First-principles data

- PbRhTa [F-43m]: LDA (remark: without LO-TO splitting) top optical phonon 212 cm⁻¹
- HfTa3Pd2Sb6 [Fmm2]: HISS volume 20.4 Å³ per atom
- TiMg6O8 [Fm-3m], uniaxially strained by -0.75% along [001]: r2SCAN lowest optical phonon at the zone centre (negative if imaginary) 195.1 cm⁻¹
- K2TaBiO6 [Fm-3m]: r2SCAN volume 13.6 Å³ per atom
- NbPO5 [P4/nmm], (100) in-plane biaxial strain of +1.6%, no out-of-plane cell relaxation: r2SCAN lowest optical phonon at the zone centre (negative if imaginary) 65.86 cm⁻¹
- AuNbTiZr [P4mm]: PET-OMat-S (machine-learned potential) (remark: without LO-TO splitting) top optical phonon 244 cm⁻¹
- Al2CaB2O7 [R32]: r2SCAN lowest optical phonon at the zone centre (negative if imaginary) 28.76 cm⁻¹, mean lattice thermal conductivity at 300 K 4.019 W/(m K), lattice thermal conductivity across the c axis at 300 K 4.363 W/(m K), lattice thermal conductivity along the c axis at 300 K 3.333 W/(m K), mean lattice thermal conductivity at 300 K with a single isotope of each element 4.027 W/(m K)
- Ti2Zr4O3 [C2/m]: PBEsol+DMFT largest lasting moment of a d shell in the paramagnet 0.072 μB, largest instantaneous moment of a d shell 1.522 μB, mass enhancement of the quasiparticles 1.094
- InAl3BiAs3 [Pm]: PET-MAD-S 1.6 (machine-learned potential) (remark: without LO-TO splitting) top optical phonon 354 cm⁻¹
- Ga3In4Sb3As4 [R3m]: HSE06 volume 28.8 Å³ per atom
- Au4PdIn [C2/m]: r2SCAN electron-phonon coupling constant λ 0.332, electrons' mean free path at 300 K 13.45 nm
- LiRhO2 [R3m]: PBEsol energy of formation -1.21 eV per atom